Calculations on cubic Sn3YBa4O12 (space group Im-3m) with r²SCAN yield a plasma energy of 1.30 eV, a Fermi velocity v_F (rms) of 1.66 ×10⁵ m/s, an interconnect figure of merit ρλ of 49.7 ×10⁻¹⁶ Ω m² and a current spin polarization of -97 %.